Formula & Theory & Remark & Result \\
\hline
isolated Br atom on a freestanding graphene monolayer with a single C vacancy defect & RPBE-D3(0) on r2SCAN+rVV10 geometries & r2SCAN+rVV10 missed the one such barrier measured; partly strain, at r2SCAN+rVV10's lattice constant & TS energy for passing through the layer relative to the pristine-layer adatom 4.23 eV \\
one F atom on free-standing monolayer 1H-MoS2 with O in place of one S of the upper face & rev-vdW-DF2 on r2SCAN+rVV10 geometries & barely checked against measurements & deepest-site energy referenced to an adatom on the defect-free sheet 0.00 eV \\